MS-B86bl predicts that K₂Hf₂BrCl₅ in Amm2, no. 38 (remark: doubtful: it includes the strain energy of another functional's geometry) has a ΔE_mix vs. P63/mmc KHfCl₃ and P63/mmc KHfBr₃ of -1.821 meV per atom.